Simulation summary

PbBi2Te4, nanosheet | r2SCAN meta-GGA | average in-plane Young's modulus Y2D: 73.26 N/m
thallium(I) sulfide (Tl2S), nanosheet | DFT-LDA | average in-plane Young's modulus Y2D: 14.39 N/m
MoTeSe, nanosheet | DFT (PBEsol) | average in-plane Young's modulus Y2D: 107.6 N/m
WSSe, sheet | CHGNet 0.3.0 (machine-learned potential) | average in-plane Young's modulus Y2D: 64.40 N/m
SnGeSeTe, sheet | PET-OMAD-S (machine-learned potential) | average in-plane Young's modulus Y2D: 32.32 N/m
zirconium disulfide (ZrS2), nanosheet | DFT (PBE) | average in-plane Young's modulus Y2D: 72.58 N/m
tungsten ditelluride (WTe2), nanosheet | DFT (PBE) | average in-plane Young's modulus Y2D: 87.29 N/m
GeSSe, sheet | DFT-LDA | average in-plane Young's modulus Y2D: 52.22 N/m
tantalum disulfide (TaS2), nanosheet | PET-OMat-S (machine-learned potential) | average in-plane Young's modulus Y2D: 87.49 N/m
CdBr2, sheet | DFT (PBE) | average in-plane Young's modulus Y2D: 22.33 N/m
molybdenum disulfide (MoS2), nanosheet | PET-MAD-S 1.6 (machine-learned potential) | average in-plane Young's modulus Y2D: 126.4 N/m
SnSSe, nanosheet | SevenNet-0 (machine-learned potential) | average in-plane Young's modulus Y2D: 39.26 N/m